Within PET-OMAD-S (machine-learned potential), PdNiSi2 [P21] ((010)-plane biaxial strain: +0.5%) is found to have a volume of 12.7 Å³/atom.
Zr4Al2CO [P-3m1] was studied in PBEsol, where its volume equals 16.4 Å³/atom.